Computed values

KCo4Ga5 (001) (P4/nmm) by r2SCAN+rVV10 → work function Φ 2.61 eV
RuIr2Sn7 (211) (I4/mmm) by DFT (r2SCAN) → work function Φ 4.33 eV
BaSrGe3 (010) (Cmcm) by DFT (r2SCAN) → work function Φ 2.25 eV
HfTi2 (11-22) (P6/mmm) by DFT (r2SCAN) → work function Φ 3.80 eV
BaPdSi (210) (P2_13) by DFT (PBEsol) → work function Φ 3.17 eV
Hg (10-11) (R-3m) by DFT (r2SCAN) → work function Φ 4.10 eV; vs experiment: Hg (solid, R-3m): work function = 4.49 eV
Cr3B2 (131) (Cmmm) by DFT (r2SCAN) → work function Φ 4.19 eV
half-Heusler HfRuSb (100) by DFT (r2SCAN) → work function Φ 3.70 eV
CaCoSi2 (010) (Pbcm), no spin by DFT (r2SCAN) → work function Φ 3.35 eV
Hf4Cd3PbN2 (0001) (P-3m1) by DFT-LDA → work function Φ 4.38 eV
Mn4ScN5 (C2/m), (101) surface by DFT (r2SCAN) → work function Φ 3.65 eV
ScTaB3 (131) (Cmcm) by DFT (r2SCAN) → work function Φ 4.04 eV
ScRu2Ga (110) (Fm-3m) by DFT (r2SCAN) → work function Φ 4.31 eV
ScTi5N4 (1-11) (P-1) by DFT (PBEsol) → work function Φ 3.63 eV
HfZn2Al (P4/mmm), (212) surface by DFT (r2SCAN) → work function Φ 4.05 eV
Li3Ti3Ta5Ir8Si8 (100) (Amm2) by DFT (r2SCAN) → work function Φ 4.11 eV
TiB (Pnma), (301) surface by DFT (r2SCAN) → work function Φ 4.09 eV
FeCr2S4 (20-1) (C2/m) by DFT (r2SCAN) → work function Φ 5.02 eV
ZrAs2 (Pnnm), (101) surface by DFT (r2SCAN) → work function Φ 4.99 eV
Rh3In5SiTe (Fmm2), (100) surface by DFT (PBEsol) → work function Φ 4.20 eV
AcRhSi3 (110) (I4mm) by DFT (r2SCAN) → work function Φ 3.75 eV
CoPt2Al2 (I4/mmm), (107) surface, no spin by DFT (PBEsol) → work function Φ 4.93 eV
YMg2Au (130) (Cmcm) by DFT (r2SCAN) → work function Φ 3.62 eV
Mo3As (110) (Pm-3n) by DFT (r2SCAN) → work function Φ 4.35 eV
Al2O (01-11) (P-3m1) by r2SCAN+rVV10 → work function Φ 3.91 eV
ZrP2 (112) (I4/mcm) by DFT (r2SCAN) → work function Φ 4.39 eV
Mg2Pd4InSn (01-18) (R-3m) by DFT (r2SCAN) → work function Φ 4.31 eV
HfTa (Cmmm), (011) surface by DFT (r2SCAN) → work function Φ 3.60 eV
Ti2FePd (331) (Fm-3m) by DFT (r2SCAN) → work function Φ 3.94 eV
Pt5Bi2Sb4 (0001) (P-3m1) by r2SCAN+D4 → work function Φ 3.99 eV
Y2Hf2N3 (001) (C2/m) by DFT (r2SCAN) → work function Φ 3.75 eV
Cu2NiGe (201) (Pmmn), no spin by DFT (r2SCAN) → work function Φ 4.77 eV